Simulation summary

tetragonal Pt-Cu-Al compound PtCu₂Al (P4/mmm); r2SCAN; bulk resistivity × MFP, basal plane 8.194 10⁻¹⁶ Ω m²; ρ0λ along c 9.549 10⁻¹⁶ Ω m²
Lu2TeH4 (R-3m); MACE-MPA-0 (machine-learned potential); elastic constant C44 49.23 GPa; Poisson's ratio νH in the Hill approximation 0.216; vL (polycrystal) 4.088 km/s; transverse sound velocity vt of the polycrystalline aggregate 2.460 km/s; Debye temperature from elastic wave velocities 348.8 K
trigonal ordered Ga₀.₅Al₁.₅AsBi (P3m1); MS-B86bl; atomic volume 28 Å^3/atom
orthorhombic platinum aluminum oxide PtAlO₄ (Cmmm); rSCAN; formation energy -1.7 eV/atom
trigonal HfV₂S₂Se₄ (P3m1); rVV10; lowest ω_opt(Γ) (< 0 if imaginary) 22.33 cm-1
tetragonal beryllium silver tin selenide BeAg₂SnSe₄ (I4̄); PBEsol; elastic constant C13 51.29 GPa; elastic constant C33 70.74 GPa; elastic constant C44 23.40 GPa; Poisson's ratio νH in the Hill approximation 0.359; vL (polycrystal) 3.843 km/s; transverse sound velocity vt of the polycrystalline aggregate 1.804 km/s
Mg5CdS6 (C2/m); PBEsol; atomic volume 18 Å^3/atom
tetragonal Fr₂RbBiH₅F (I4mm); LAK (remark: doubtful: it includes the strain energy of another functional's geometry); formation energy -0.5 eV/atom